Calculated properties

According to HSE06, cubic CsRbGeF6 [#216] has a ΔHf of -2.9 eV/atom.
According to r²SCAN, cubic Mo4Fe2C [#227] has a ΔHf of 0.0 eV/atom.
At the r2SCAN+D4 level, triclinic As8S14 [#2] shows a ΔHf of 0.0 eV/atom.
At the r2SCAN+U+rVV10 level, monoclinic CuMnBr4 [#13] shows a ΔHf of -0.8 eV/atom.
According to r²SCAN, monoclinic K3BaCu7S6 [#12] has a ΔHf of -0.9 eV/atom.
At the r²SCAN level, triclinic Fe4As3P2S3 [#1] shows a ΔHf of -0.3 eV/atom.
According to r2SCAN+D4, CH3PCl3 [P1] has a ΔHf of -0.5 eV/atom.
According to PBE, Cd2As3I [C2/c] has a ΔHf of -0.2 eV/atom.